Q: What does optB88-vdW//rev-vdW-DF2 give for the reaction Rh(acac)(cod)* → Rh(CH3C(O)CHC(CH2)O)(cod)* + H* on Rh(111) precovered with 7.6 O per nm² (1.57 nm² cell, acac: acetylacetonate, cod: 1,5-cyclooctadiene) (remark: the same calculation in rev-vdW-DF2 missed its lab check on clean surfaces' barriers; the layer rearranges into a higher form than its reference, and a lower one may exist; the layer has a lower arrangement that the search missed; the search may have missed a lower arrangement of the layer)?
A: The activation barrier from the adsorbed reactant is 1.08 eV.

Q: What does RPBE//rev-vdW-DF2 give for the reaction Al(C2H5)2(Cp)* → Al(C2H5)2* + (Cp)* on Al/Cu-terminated η2-CuAl(001) (axes b < c < a) (remark: an adsorbate's ring lies on the surface, and has nearly left its metal; the reactant is unbound in this method, so this means little)?
A: The activation barrier from the adsorbed reactant is 0.24 eV.

Q: What does optB88-vdW//rev-vdW-DF2 give for the reaction Ir(CH2CHCHCH2)(Cp)* → Ir(CH2CHCCH2)(Cp)* + H* on Ir(111) precovered with 5.6 CO per nm² (1.61 nm² cell) (remark: the same calculation in rev-vdW-DF2 missed its lab check on clean surfaces' barriers; the barrier may be too low, as DFT didn't follow the whole path; the saddle is mainly another motion than the bond's breaking)?
A: The activation barrier from the adsorbed reactant is 0.40 eV and the energy of the transition state less that on the clean surface, both relative to the gas is -0.07 eV.

Q: What does r2SCAN+rVV10//rev-vdW-DF2 give for the CH₃CH(CH₃)O ligand dissociation Ti(CH₃CH(CH₃)O)4* → Ti(CH₃CH(CH₃)O)3* + CH₃CH(CH₃)O* on the Si-terminated (111) surface of C54 TiSi₂ at an Cl precoverage of 7.7 nm⁻² (1.82 nm² cell) (remark: the same calculation in rev-vdW-DF2 missed its lab check on clean surfaces' barriers; the surface itself rearranges; an adsorbed state may be short-lived; the layer rearranges into a higher form than its reference, and a lower one may exist; may include a further rebuilding of the surface)?
A: The activation barrier from the adsorbed reactant is 0.86 eV.

Task: estimate the optB88-vdW//rev-vdW-DF2 result for the surface reaction AlH(CH₃)₂(ads) → Al(CH₃)₂(ads) + H(ads) on Al/Sc-terminated Al₃Sc(111) initially covered with N(CH₃)₂ at 4.3 per nm² (1.16 nm² cell) (remark: the same calculation in rev-vdW-DF2 missed its lab check on clean surfaces' barriers).
Answer: activation barrier from the adsorbed reactant 0.31 eV and reverse activation barrier from the separately adsorbed products 0.34 eV

Q: What does RPBE//rev-vdW-DF2 give for surface decomposition of Ni(CH₂CHCH₂)* to Ni(CH₂CHCH)* + H* on the Al termination of NiAl(100)?
A: The activation barrier from the adsorbed reactant is 0.93 eV.

Task: estimate the optB88-vdW//rev-vdW-DF2 result for CH₃CC(ads) → CH₂CC(ads) + H(ads) on Al/Cu-terminated θ-CuAl₂(101) (remark: the same calculation in rev-vdW-DF2 missed its lab check).
Answer: activation barrier from the adsorbed reactant 1.23 eV

Q: What does r2SCAN+rVV10//rev-vdW-DF2 give for the reaction HfCp2(NH)* → HfCp2* + NH* on Hf/N-terminated HfN(100) (remark: the same calculation in rev-vdW-DF2 missed its lab check; an adsorbate's ring lies on the surface, and has nearly left its metal; the barrier may be far too high, as the path may not begin at the reactant's lowest pose)?
A: The activation barrier from the adsorbed reactant is 2.16 eV.